KCrO2 (#12), +2% biaxial strain parallel to (100), zero out-of-plane strain | DFT-PBEsol | largest local spin magnetic moment μ_spin: 2.618 μB | strain energy per atom: 7.936 meV per atom | average in-plane stress (tensile positive): 5.543 GPa
CaCo4O8 (#166), ε = +2% along [0001], all other strain components zero | DFT-PBE (remark: doubtful) | DOS within ~0.4 eV of EF: 0.560 states/eV per atom
K5AgS3 (#189) | DFT (LDA) (remark: doubtful: the cell is unstable against strain in DFT) | C11: 36.14 GPa | C12: 34.81 GPa | C13: -0.60 GPa | C33: 29.62 GPa | C44: -14.58 GPa
BVO4 (I-4), +1.6% uniaxial strain along [110] | GW (G0W0@PBE) | computed lowest direct bandgap: 5.263 eV
Sc3AlN (Pm-3m) | DFT-r2SCAN | Poisson's ratio νH in the Hill approximation: 0.184 | longitudinal sound speed in the polycrystalline material: 8.397 km/s | speed of sound (shear waves, polycrystal): 5.226 km/s | elastic Debye temperature θD: 664.5 K
NiZnTe3O8 (#5) | PBE+U | magnetic moment per atom: 0.00 μB/atom
ordered Mg0.5Zn0.5O (#156) | DFT-PBE | harmonic average of the effective mass of holes over crystal directions: 0.985 m_0
LaOBiS2, free-standing 2D crystal, in-plane strain: +3%, biaxial | PW91 | computed lowest direct bandgap: 1.002 eV